DFT results

Au_Cu substitutional defect at the Σ5(210)[001] STGB in fcc Cu, GB area per Au atom 0.14 nm², pulled perpendicular to the GB at 0 K with Poisson contraction suppressed, GBs spaced 12 Å apart in a 30-site bicrystal of minimum transverse size 3.6 Å
functional: RPBE
remark: not checked against measurements; usually a few % past an instability
theoretical strength σth (maximum normal stress in tension): 14.6 GPa